Computed values

- MgO, Ag_Mg center, charge +1, spin 1, about Oh symmetry, nucleus: Ag with 6 O at 2.15 Å, part of the defect and with the most spin: HSE06 (remark: transition-metal guests' couplings missed their lab check; the orbital term is left out, and may be large) (A∥ − A_iso)/2 for ¹⁰⁷Ag 0.00 MHz